DFT results

compound & system & method & remark & result \\
\hline
a bilayer of GaSe-type In2SSe (S-In-In-Se from the bottom) in AbbA CbbC stacking & sites lettered from the bottom, anions in capitals & rev-vdW-DF2 with spin-orbit coupling & not checked against measurements & valence band maximum with respect to the top-side vacuum level, at 0.19 of the Γ→K distance -5.809 eV; proportion of the valence-band-edge state localised in layer 1 from the bottom 61 %; proportion of the valence-band-edge state localised in layer 2 from the bottom 39 %; CBM energy at the Γ point referenced to the top-surface vacuum level -4.787 eV; layer 1 contribution to the CBM (layers counted from the bottom) 35 %; layer 2 contribution to the CBM (layers counted from the bottom) 65 % \\
an α-In2Se3-type monolayer of Ga2O3 & relaxed from a polar start, fourfold metal below and sixfold above & r2SCAN+rVV10 & not checked against measurements & valence band maximum at the K point with respect to the top-surface vacuum level -8.976 eV; CBM energy at the Γ point referenced to the top-surface vacuum level -7.047 eV \\
stack of 6 WSe$_2$ monolayers in AbA BcB CaC BcB CaC BcB order & stacking listed bottom to top, anions in uppercase & r2SCAN+rVV10 & not checked against measurements & valence band maximum at the Γ point with respect to the top-surface vacuum level -5.029 eV; proportion of the valence-band-edge state localised in layer 1 from the bottom 2 %; proportion of the valence-band-edge state localised in layer 2 from the bottom 13 %; proportion of the valence-band-edge state localised in layer 3 from the bottom 31 %; proportion of the valence-band-edge state localised in layer 4 from the bottom 30 %; proportion of the valence-band-edge state localised in layer 5 from the bottom 20 % \\
AbC BaC-stacked antiparallel heterobilayer of CdCl$_2$ on ZrSe$_2$ & bottom-up stacking notation, uppercase anions, strained into a commensurate 1×1 cell & rev-vdW-DF2 with spin-orbit coupling & not checked against measurements & valence band maximum at the Γ point with respect to the top-surface vacuum level -5.605 eV; proportion of the valence-band-edge state localised in layer 1 from the bottom 100 %; proportion of the valence-band-edge state localised in layer 2 from the bottom 0.00 %; M-point conduction-band minimum (CBM) measured from the upper-surface vacuum level -5.288 eV; layer 1 contribution to the CBM (layers counted from the bottom) 99 %; layer 2 contribution to the CBM (layers counted from the bottom) 1 % \\
AbC BaC-stacked antiparallel heterobilayer of MgCl$_2$ on ZrS$_2$ & bottom-up stacking notation, uppercase anions, strained into a commensurate 1×1 cell & rev-vdW-DF2 & not checked against measurements & valence-band maximum (VBM) vs. vacuum above the slab -6.499 eV; conduction band edge with respect to the vacuum level above the slab -5.421 eV \\
SeWS/SWSe bilayer of Janus WSSe in the AbA BcB configuration & biaxially strained by +4%, stacking written from the bottom layer up, anion sites capitalized & rev-vdW-DF2 with spin-orbit coupling & not checked against measurements & valence band maximum at the Γ point with respect to the top-surface vacuum level -4.643 eV; proportion of the valence-band-edge state localised in layer 1 from the bottom 45 %; proportion of the valence-band-edge state localised in layer 2 from the bottom 55 %; K-point conduction-band minimum (CBM) measured from the upper-surface vacuum level -4.292 eV; layer 1 contribution to the CBM (layers counted from the bottom) 98 %; layer 2 contribution to the CBM (layers counted from the bottom) 2 % \\
bilayer of MoSiGeN4 (N-Si-N-Mo-N-Ge-N from the bottom) on WSi2N4 in AbBcBbA BcCaCcB stacking & bottom-up stacking notation, uppercase anions, strained into a commensurate 1×1 cell & rev-vdW-DF2 & not checked against measurements & valence-band maximum (VBM) vs. vacuum above the slab -5.691 eV; conduction band edge with respect to the vacuum level above the slab -4.521 eV \\
SnS$_2$/In$_2$Te$_3$ heterobilayer with polar α-In$_2$Se$_3$-type In$_2$Te$_3$ & (2×2)/(√3×√3)R30° supercell, polar layer strained to match, polarization pointing away from SnS$_2$ on its octahedral side & optB86b-vdW & not checked against measurements; rough, as the gap is nearly or fully closed & valence-band maximum (VBM) vs. vacuum above the slab -5.529 eV; conduction band edge with respect to the vacuum level above the slab -5.450 eV \\
3R-like MoSi$_2$N$_4$ homobilayer with the stacking sequence AbBcBbA BcCaCcB & biaxially strained by -4%, stacking written from the bottom layer up, anion sites capitalized & HSE06 on r2SCAN+rVV10 geometries & not checked against measurements & valence band maximum at the K point with respect to the top-surface vacuum level -6.262 eV; proportion of the valence-band-edge state localised in layer 1 from the bottom 100 %; proportion of the valence-band-edge state localised in layer 2 from the bottom 0.00 %; K-point conduction-band minimum (CBM) measured from the upper-surface vacuum level -2.969 eV; layer 1 contribution to the CBM (layers counted from the bottom) 0.00 %; layer 2 contribution to the CBM (layers counted from the bottom) 100 % \\
heterostructure of monolayer ZrS$_2$ on polar monolayer CuGaP$_2$Se$_6$ & √3×√3 overlayer rotated by 30° on a 1×1 polar layer strained to match it, the polar layer's out-of-plane polarization pointing into ZrS$_2$, which sits on the side holding the Cu & r2SCAN+rVV10 & not checked against measurements & VBM vs. top-side vacuum level at Γ (supercell, folded BZ) -5.803 eV; proportion of the valence-band-edge state localised in layer 1 from the bottom 100 %; proportion of the valence-band-edge state localised in layer 2 from the bottom 0.00 %; conduction band minimum relative to the vacuum above, at M in the supercell's folded zone -5.290 eV; layer 1 contribution to the CBM (layers counted from the bottom) 2 %; layer 2 contribution to the CBM (layers counted from the bottom) 98 % \\
an α-In2Se3-type monolayer of GaInSe2Te (Se-Ga-Te-In-Se from the bottom) & the polar form is the one with its fourfold metal below, in the reversed form with its fourfold metal above, on the polar form's lattice & DFT (PBEsol) & not checked against measurements & valence-band maximum (VBM) vs. vacuum above the slab -4.594 eV; conduction band edge with respect to the vacuum level above the slab -4.411 eV \\
bilayer of GaSe-type Ga2SSe (Se-Ga-Ga-S from the bottom) on GaSe in AbbA CbbC stacking & bottom-up stacking notation, uppercase anions, strained into a commensurate 1×1 cell & rev-vdW-DF2 & not checked against measurements & valence-band maximum (VBM) vs. vacuum above the slab -5.974 eV; conduction band edge with respect to the vacuum level above the slab -4.510 eV \\
monolayer H-MoTe$_2$ on a polar α-In$_2$Se$_3$-type Ga$_2$Te$_3$ monolayer & 2×2 on √3×√3 cells, rotated by 30°, the polar layer strained to fit, the polar layer's dipole towards H-MoTe2, which lies on its fourfold side & r2SCAN+rVV10 & not checked against measurements & valence band maximum relative to the vacuum above (at 0.47 of the way from Γ to K in the supercell's folded zone) -4.529 eV; proportion of the valence-band-edge state localised in layer 1 from the bottom 100 %; proportion of the valence-band-edge state localised in layer 2 from the bottom 0.00 %; conduction band minimum relative to the vacuum above, at M in the supercell's folded zone -4.149 eV; layer 1 contribution to the CBM (layers counted from the bottom) 97 %; layer 2 contribution to the CBM (layers counted from the bottom) 3 % \\
MgBr$_2$ (top)/GaSe (bottom) bilayer with antiparallel orientation and AbbA BaC stacking & bottom-up stacking notation, uppercase anions, strained into a commensurate 1×1 cell & rev-vdW-DF2 & not checked against measurements & valence-band maximum (VBM) vs. vacuum above the slab -5.851 eV; conduction band edge with respect to the vacuum level above the slab -4.086 eV \\
GaS multilayer of 4 layers with stacking sequence AbbA, CaaC, AbbA, BccB & stacking listed bottom to top, anions in uppercase & r2SCAN+rVV10 & not checked against measurements & valence band maximum with respect to the top-side vacuum level, at 0.03 of the Γ→K distance -5.973 eV; proportion of the valence-band-edge state localised in layer 1 from the bottom 13 %; proportion of the valence-band-edge state localised in layer 2 from the bottom 36 %; proportion of the valence-band-edge state localised in layer 3 from the bottom 37 %; proportion of the valence-band-edge state localised in layer 4 from the bottom 14 %; M-point conduction-band minimum (CBM) measured from the upper-surface vacuum level -3.894 eV \\
parallel GaSe-type AlSe/ZrS$_2$ heterobilayer (AlSe on top) in AbC/BccB stacking & bottom-up stacking notation, uppercase anions, strained into a commensurate 1×1 cell & r2SCAN+rVV10 & not checked against measurements & valence band maximum with respect to the top-side vacuum level, at 0.28 of the Γ→K distance -6.057 eV; proportion of the valence-band-edge state localised in layer 1 from the bottom 8 %; proportion of the valence-band-edge state localised in layer 2 from the bottom 92 %; M-point conduction-band minimum (CBM) measured from the upper-surface vacuum level -5.175 eV; layer 1 contribution to the CBM (layers counted from the bottom) 100 %; layer 2 contribution to the CBM (layers counted from the bottom) 0.00 % \\
AbC BcA-stacked parallel bilayer of CdI$_2$-structured ZnCl$_2$ on PtS$_2$ & bottom-up stacking notation, uppercase anions, strained into a commensurate 1×1 cell & optB86b-vdW & not checked against measurements & valence-band maximum (VBM) vs. vacuum above the slab -6.352 eV; conduction band edge with respect to the vacuum level above the slab -4.599 eV \\
a bilayer of GaSe-type GaInTe2 (Te-Ga-In-Te from the bottom) in AbbA BaaB stacking & sites lettered from the bottom, anions in capitals & r2SCAN+rVV10 & not checked against measurements & valence band maximum with respect to the top-side vacuum level, at 0.12 of the Γ→K distance -5.359 eV; proportion of the valence-band-edge state localised in layer 1 from the bottom 42 %; proportion of the valence-band-edge state localised in layer 2 from the bottom 58 %; M-point conduction-band minimum (CBM) measured from the upper-surface vacuum level -4.211 eV; layer 1 contribution to the CBM (layers counted from the bottom) 59 %; layer 2 contribution to the CBM (layers counted from the bottom) 41 % \\
bilayer of H-MoSTe (S-Mo-Te from the bottom) in AbA CbC stacking & stacking listed bottom to top, anions in uppercase & rev-vdW-DF2 & not checked against measurements; rough, as the gap is nearly or fully closed & valence-band maximum (VBM) vs. vacuum above the slab -3.588 eV; conduction band edge with respect to the vacuum level above the slab -3.533 eV \\
heterostructure of monolayer GaSe on polar monolayer CuBiP$_2$Se$_6$ & √3×√3 overlayer rotated by 30° on a 1×1 polar layer strained to match it, the polar layer's out-of-plane polarization pointing into GaSe, which sits on the side holding the Cu & rev-vdW-DF2 & not checked against measurements & valence-band maximum (VBM) vs. vacuum above the slab -5.681 eV; conduction band edge with respect to the vacuum level above the slab -4.536 eV \\
antiparallel ZnBr$_2$/ZrSe$_2$ heterobilayer (CdI$_2$-type ZnBr$_2$ on top) in AbC BaC stacking & bottom-up stacking notation, uppercase anions, strained into a commensurate 1×1 cell & optB86b-vdW & not checked against measurements & valence-band maximum (VBM) vs. vacuum above the slab -5.608 eV; conduction band edge with respect to the vacuum level above the slab -5.254 eV \\
bilayer of BiTeBr (Br-Bi-Te from the bottom) on BiTeBr (Te-Bi-Br from the bottom) in AbC AbC stacking & stacking listed bottom to top, anions in uppercase & rev-vdW-DF2 & not checked against measurements & valence-band maximum (VBM) vs. vacuum above the slab -5.854 eV; conduction band edge with respect to the vacuum level above the slab -4.327 eV \\
a bilayer of HfSSe (S-Hf-Se from the bottom) on GaSe in AbbA CbA stacking & sites lettered from the bottom, anions in capitals, strained to a common lattice & rev-vdW-DF2 & not checked against measurements & valence-band maximum (VBM) vs. vacuum above the slab -5.998 eV; conduction band edge with respect to the vacuum level above the slab -5.203 eV \\
bilayer of α-In2Se3-type In2Te3 (fourfold side down) in AbBcA CaAbC stacking & stacking listed bottom to top, anions in uppercase & optB86b-vdW & not checked against measurements; rough, as the gap is nearly or fully closed; a layer's own planes slip at some shifts, so it may keep its form only by symmetry & valence-band maximum (VBM) vs. vacuum above the slab -5.598 eV; conduction band edge with respect to the vacuum level above the slab -5.551 eV \\